First-principles data

Within DFT-r2SCAN, Co3Ni2Si10 [I4/mmm, No. 139] ((110) biaxial strain, ε = -0.8%) is found to have an average DOS within approximately ±0.4 eV of the Fermi level of 0.200 states/eV per atom. Within DFT-PBE, RbW2O6 [Fd-3m, No. 227] is found to have an average DOS within approximately ±0.4 eV of the Fermi level of 0.501 states/eV per atom. Measurements on unstrained Fe5Si3 (Mn5Si3 type, P63/mcm) find an ordered moment of 1.05 μB (for Fe, one of two inequivalent Fe sites). eta-Fe5Si3 (-3.6% equibiaxial strain in (0001), other strain components zero) was studied in DFT-r2SCAN, where its average DOS within approximately ±0.4 eV of the Fermi level equals 0.601 states/eV per atom, its electron spin polarization in an energy window around E_F equals -44.86 % and its maximum site-projected spin moment equals 1.987 μ_B. Within DFT-PBE, Pd2As [Cmc21] (-0.75% biaxial strain in the (001) plane) is found to have an average DOS within approximately ±0.4 eV of the Fermi level of 0.384 states/eV per atom, a total energy per atom referenced to zero strain of 0.723 meV atom⁻¹ and a mean biaxial stress (tension positive) of -1.007 GPa. Within WC, Ti6CN5 [C2/m, No. 12] ((001) biaxial strain, ε = +3%) is found to have an average DOS within approximately ±0.4 eV of the Fermi level of 0.416 states/eV per atom. Within DFT (LDA), dicobalt silicide [Fm-3m, No. 225] (NM calculation) (remark: doubtful) is found to have an average DOS within approximately ±0.4 eV of the Fermi level of 1.302 states/eV per atom. Within DFT-PBE, Ta2HfNbCo6Ge2 [P3m1] is found to have an average DOS within approximately ±0.4 eV of the Fermi level of 1.112 states/eV per atom. Within DFT-r2SCAN, SrMg2 [I4/mmm, No. 139] is found to have an average DOS within approximately ±0.4 eV of the Fermi level of 0.623 states/eV per atom.